DFT results

Formula; Symmetry; Case; Method; Remark; Result
rhombohedral Zn₂CdMg₃S₆; R3m; Cl_S defect (site 5 of 6), substituted fraction x = 1/18; HSE06; doubtful: the run may have ended in a false, metastable or unconverged electronic or spin state; calculated widest gap in the density of states around EF 2.566 eV
tetragonal Pd₂Co; I4/mmm; (001)-oriented surface, 5.5 Å thick film; SOGGA; -; "average DOS within approximately ±0.2 eV of the Fermi level 1.183 states/eV per atom; spin polarisation in the vicinity of the Fermi level -67.12 %; highest spin magnetic moment among all atomic sites 2.094 Bohr magnetons"
orthorhombic HfCu₂BaSe₄; I222; (001)-oriented surface, 8.5 Å thick film; PBEsol; -; E_vac − E_VBM 5.35 eV
tetragonal CuPN₂; I4̄2d; -; HISS; -; "calculated widest gap in the density of states around EF 3.997 eV; calculated E_LUMO − E_HOMO 3.997 eV"
hexagonal magnesium diboride; -; -; LDA+SOC; -; average DOS within approximately ±0.4 eV of the Fermi level 0.226 states/eV per atom
MgGa2Se3Te; C2; -; PBEsol; -; electron effective mass 0.17 mₑ
monoclinic BiAgCsCl₆; C2; -; r²SCAN+rVV10; -; calculated energy gap 0.00 eV
cubic AlWTaTi; F4̄3m; Sc_Ti defect, substituted fraction x = 1/8; PBEsol; -; average DOS within approximately ±0.4 eV of the Fermi level 0.551 states/eV per atom